DFT results

| formula | space group | functional | result | experiment |
|---|---|---|---|---|
| ZnMo6S14Cl10 | R3m | HSE06 | theoretical least direct gap 3.02 eV | - |
| (H3O)3(N2O5)(NO3)3 | P1 | r2SCAN+rVV10 | bulk modulus 13 GPa | - |
| monoclinic TaTi5C6 (10-1) surface | C2/m, #12 | r2SCAN | surface energy 1.72 J/m² | - |
| rhombohedral Cu3Rh8 | R-3m, #166 | r2SCAN | formation energy 0.03 eV per atom | - |
| hexagonal Zr2Sc4RbB10O2 | P-6m2, #187 | r2SCAN | share of the equilibrium shape on its main form of face 89 %; elongation of the equilibrium shape 1 | - |
| monoclinic Ba2Ca3O9 | C2, #5 | r2SCAN | shear modulus 40 GPa; Young's modulus 103 GPa | - |
| In2Se3 | I41/amd | r2SCAN+rVV10 | formation energy -0.67 eV per atom | In2Se3 (hexagonal): formation enthalpy = -343 kJ/mol |
| orthorhombic Te6S3O20 | Pmn21, #31 | r2SCAN+D4 | volume 14.7 Å³ per atom | - |